Calculated properties

- Mg6CdO7 (Immm): PET-OMAD-S (machine-learned potential) atomic volume 10.0 Å³ per atom
- Ta2NbV3AsP5 (Cm): r²SCAN atomic volume 14.8 Å³ per atom
- Sr2Ir2AlSi (P4mm): MACE-MPA-0 (machine-learned potential) atomic volume 24.2 Å³ per atom
- Mg5HgO6 (P-6m2): HSE06 atomic volume 12.4 Å³ per atom
- YLuVAsO8 (I-4m2): PBEsol atomic volume 12.9 Å³ per atom
- Zn4SnSiO8 (F-43m): PBEsol atomic volume 10.6 Å³ per atom
- NaBi2TaO6 (R3), (10-10) biaxial strain, ε = +3%: SevenNet-l3i5 (machine-learned potential) atomic volume 15.5 Å³ per atom
- TaInS2 (P-6m2): WC atomic volume 20.3 Å³ per atom